Calculated properties

According to r2SCAN+rVV10, adsorbed Fe cluster of size n = 2 on an isolated MoS2 monolayer with a 1/16 fraction of S vacancies in its top S plane (lowest heaped or upright form) has a shortest Fe-Fe distance in the cluster of 2.22 Å, a nearest-neighbor distance to a surface S atom of 2.25 Å, a cluster charge by Bader (QTAIM) partitioning of 0.74 e, a net spin magnetisation of the cluster by Hirshfeld partitioning of 6.6 μ_B and an adhesion energy relative to the free cluster frozen in its supported geometry (positive = bound) of 2.49 eV.
At the r2SCAN+rVV10 level, Fe_6/CoSi2(111) (bare, Si-Co-Si-terminated) (lowest heaped or upright form) shows a shortest Fe-Fe distance in the cluster of 2.37 Å, a nearest-neighbor distance to a surface Si atom of 2.33 Å, a cluster charge by Bader (QTAIM) partitioning of 0.98 e, a net spin magnetisation of the cluster by Hirshfeld partitioning of 16.2 μ_B and an adhesion energy relative to the free cluster frozen in its supported geometry (positive = bound) of 15.91 eV.
According to r2SCAN+rVV10, a supported Fe cluster of 3 atoms on α-SiO2(101) (cristobalite) with 4.9 single SiOH/nm² (lowest heaped or upright form) has a shortest Fe-Fe distance in the cluster of 2.23 Å, a nearest-neighbor distance to a surface O atom of 2.14 Å, a cluster charge by Bader (QTAIM) partitioning of 0.16 e, a net spin magnetisation of the cluster by Hirshfeld partitioning of 9.9 μ_B and an adhesion energy relative to the free cluster frozen in its supported geometry (positive = bound) of 1.36 eV.